Computed values

Compound	Space group	Theory	Result
FePtAl2	No. 123	LDA	volume 12.5 Å³ per atom
Ba3Ca	No. 25	PBEsol	density of states within about 0.2 eV of the Fermi level 1.517 states/eV per atom; Drude plasma energy (mean over directions) 1.928 eV; resistivity times mean free path, ρλ (mean over directions) 34.92 10⁻¹⁶ Ω m²